Q: What does HSE06-D3(BJ)//r2SCAN+rVV10 give for the reaction Pd(C2H5)2* → Pd vacancy + Pd(C2H5)2(g) at a top Pd atom (originally bonded to 4 Cl) on (110) facet of α-PdCl₂ (1.55 nm² cell) (remark: not checked against measurements; a state may be metastable)?
A: The desorption energy of the etch product is 3.83 eV.

Q: What does RPBE//r2SCAN+rVV10 give for the reaction Cd(HCOO)* + F* → Cd vacancy + CdF(HCOO)(g) at a top Cd atom (originally bonded to 7 F) on CdF₂(111) (1.50 nm² cell) (remark: not checked against measurements; a state may be metastable)?
A: The desorption energy of the etch product is 2.03 eV.

Q: What does RPBE//r2SCAN+rVV10 give for the reaction Sn(NH2)* + 3 F* → Sn vacancy + SnF3(NH2)(g) at a top Sn atom (originally bonded to 6 F) on SnF₄(001) (1.65 nm² cell) (remark: not checked against measurements)?
A: The desorption energy of the etch product is 1.63 eV.

Task: estimate the rev-vdW-DF2//r2SCAN+rVV10 result for the reaction Zr(HCOO)2* + 2 F* → ZrF2(HCOO)2(g) at the added Zr atom (originally bonded to 6 F) on (100) surface of β-ZrF₄ with one ZrF₄ unit added (1.54 nm² cell) (remark: not checked against measurements).
Answer: desorption energy of the etch product 2.49 eV

Task: estimate the RPBE//r2SCAN+rVV10 result for the reaction Cu(CH3CN)* + Cl* → Cu vacancy + CuCl(CH3CN)(g) at a top Cu atom (originally bonded to 3 Cl) on CuCl(110) (1.60 nm² cell) (remark: not checked against measurements; the whole slab distorted, so it may not be the real surface).
Answer: desorption energy of the etch product 0.16 eV

Q: What does rev-vdW-DF2//r2SCAN+rVV10 give for the reaction HfI2* + 2 F* → Hf vacancy + HfF2I2(g) at a top Hf atom (originally bonded to 6 F) on amorphous HfOF2 (1.39 nm² cell) (remark: not checked against measurements; a state may be metastable; one site of one small amorphous model)?
A: The desorption energy of the etch product is 1.97 eV.

Q: What does r2SCAN+rVV10 give for the reaction Zr(N2H4)* + 4 F* → ZrF4(N2H4)(g) at the added Zr atom (originally bonded to 6 F) on (100) surface of β-ZrF₄ with one ZrF₄ unit added (1.54 nm² cell) (remark: not checked against measurements)?
A: The desorption energy of the etch product is 3.23 eV.

Q: What does ωB97M-V//r2SCAN+rVV10 give for the reaction AlCl* + 2 F* → Al vacancy + AlF2Cl(g) at a top Al atom (originally bonded to 3 F and 3 O) on fluorinated (0001)-oriented alpha-phase Al₂O₃, fluorine areal density 10.2×10¹⁴ cm⁻² (in a rebuilt form of the surface, 1.37 nm² cell) (remark: not checked against measurements; the surface has many rebuilt forms, and lower ones may exist)?
A: The desorption energy of the etch product is 4.86 eV.